Simulation summary

When the intermetallic Au3Li (1 1 1) surface (Pm-3m, #221) (4.6 Å film) is calculated with PW91, the electron work function is 4.81 eV.

When a fluorine-on-oxygen substitution in zinc chromite (I4_1/amd, #141) (1 in 16) is calculated with PBE0 (remark: doubtful), the total spin moment m_s of the cell is 0.500 Bohr magnetons and the highest spin magnetic moment among all atomic sites is 3.185 Bohr magnetons.

We ran PET-OMAD-S+D3(BJ) (machine-learned potential) on the indium gallium aluminum arsenide InGaAlAs3 (Cm, #8) (remark: without LO-TO splitting) and found that its highest-frequency Γ mode without LO–TO splitting is 355 cm⁻¹.

When MgSn2GeO4 (Pm) is calculated with optB88-vdW (remark: doubtful: it includes the strain energy of another functional's geometry), the formation energy per atom is -1.66 eV/atom.

When Ga3AlAs2P2 (Cm, #8) is calculated with r²SCAN, the smallest interatomic separation is 2.363 angstrom.

When the (111) surface of Au (Fm-3m) (12.0 Å film) is calculated with LDA (remark: doubtful: it includes the strain energy of another functional's geometry), the γ_surf is 1.22 J m⁻². As measured, Au (Fm-3m) has a mean surface energy of 1.37 J/m².

We ran rVV10 on SnWS2Se2 (P3m1, #156) and found that its DOS near E_F (about ±0.4 eV) is 0.272 states/eV per atom.

We ran PBE0@PBE on the InGaAsP (11-20) surface (P3m1, #156) (6.2 Å film) and found that its electron affinity is 3.80 eV.

We ran r2SCAN+D4 on BaAg2S2 (P-3m1) (remark: doubtful: it includes the strain energy of another functional's geometry) and found that its formation energy per atom is -1.05 eV/atom.

When a neutral Al vacancy (next to 11 Al and 1 Ga) in GaAl7 (Cmmm) (32-atom cell) is calculated with PBE, the DOS near E_F (about ±0.4 eV) is 0.400 states/eV per atom.

We ran PBEsol on neutral antisite germanium on the silicon sublattice (site 1 of 4) in SnGe7Si4 (P3m1, #156) (36-atom cell, from the pure elements) and found that its ΔE_f is -0.07 eV.

We ran SevenNet-l3i5+D3(BJ) (machine-learned potential) on CuGaPCl (I2_12_12_1, #24) and found that its formation energy per atom is -0.27 eV/atom.

We ran LDA on a neutral O vacancy in Li6ZnO4 (P42/nmc) (44-atom cell, from the pure elements) (remark: doubtful: it includes the strain energy of another functional's geometry) and found that its ΔE_f is 6.25 eV.

We ran AM05 on the ilmenite-type lithium metatantalate (11-20) surface (10.5 Å film) and found that its E_vac − E_VBM is 6.92 eV.

We ran r²SCAN on a cadmium-on-sodium substitution in sodium lutetium sulfide (R-3m, #166) (1 in 7) and found that its substitution energy is 3.03 eV.

When the (100) surface of AlNO4 (P21) (11.6 Å film) is calculated with PBEsol, the electron affinity is 4.90 eV.

When the Cd2SeTe (11-20) surface (P3m1, #156) (4.5 Å film) is calculated with PBEsol, the E_vac − E_VBM is 5.72 eV.

We ran PBE on the (010) surface of orthorhombic MgSiN2 (Pna21) (16.2 Å film) and found that its E_vac − E_VBM is 5.48 eV.

When the (100) surface of BaCoNiAs2 (I-4m2) (8.1 Å film) is calculated with PBEsol (remark: doubtful: it includes the strain energy of another functional's geometry), the γ_surf is 0.95 J m⁻².

When Rb2SnBr2Cl4 (I4/mmm) is calculated with r²SCAN (remark: doubtful: it includes the strain energy of another functional's geometry), the formation energy per atom is -1.68 eV/atom.

We ran PBE on the zinc orthogermanate (1 1 0) surface (I-42d, #122) (12.6 Å film) and found that its E_vac − E_VBM is 7.48 eV.

We ran LDA on a sulfur-on-selenium substitution in WVSe2Te2 (P-6m2, #187) (1 in 8) and found that its DOS near E_F (about ±0.4 eV) is 0.410 states/eV per atom, its DOS spin polarization near E_F is -16.95 %, its total spin moment m_s of the cell is 2.848 Bohr magnetons and its highest spin magnetic moment among all atomic sites is 0.770 Bohr magnetons.

When a neutral missing tin atom in kesterite copper zinc tin sulphide (32-atom cell) is calculated with PBEsol, the mean radial displacement of the defect's first coordination shell (positive outward) is -0.105 angstrom and the maximum change in position of a host atom is 0.175 angstrom.

We ran r²SCAN on Ba substituting for Y in LaYAl2O6 (R32) (1 in 4) and found that its a-axis lattice constant is 5.345 angstrom, its length of lattice vector c is 12.98 angstrom, its mean dopant–neighbour distance over the 3 closest atoms is 2.579 angstrom and its volume change per atom is 1.718 %.

We ran HSE06 on Ge3Si3N8 (Pm) and found that its calculated largest spacing between adjacent energy levels near the Fermi level is 5.092 eV and its calculated highest occupied to lowest unoccupied eigenvalue gap is 5.092 eV.

When the magnesium lead oxide MgPbO2 (P4mm, #99) is calculated with LDA, the cell volume per atom is 15.8 Å³ per atom.

When the (010) surface of AlNbO4 (Pbcn) (5.6 Å film) is calculated with HSE06, the E_vac − E_VBM is 8.56 eV.

We ran MACE-MPA-0 (machine-learned potential) on In2Al3As3P2 (Imm2) and found that its K_0 is 75 GPa.

When a neutral native aluminum interstitial in Al5Sb4Bi (I-4m2, #119) (50-atom cell, from the pure elements) is calculated with vdW-DF-C09 (remark: doubtful: it includes the strain energy of another functional's geometry), the ΔE_f is 1.88 eV.

We ran PBE on the intermetallic Ag3Zn (1 1 1) surface (Pm-3m, #221) (11.5 Å film) (remark: doubtful: it includes the strain energy of another functional's geometry) and found that its γ_surf is 0.72 J m⁻².

We ran PBE on the SiGe (1 0 0) surface (Pmma, #51) (5.9 Å film, hydrogen-capped) (remark: doubtful: it includes the strain energy of another functional's geometry) and found that its surface formation energy with respect to the bulk and H2 molecules is 0.190 J m⁻².

We ran WC on the (1 0 0) surface plane of barium cadmium arsenide Ba2CdAs2 (Cmc2_1, #36) (4.6 Å film) (remark: doubtful: it includes the strain energy of another functional's geometry) and found that its γ_surf is 0.60 J m⁻².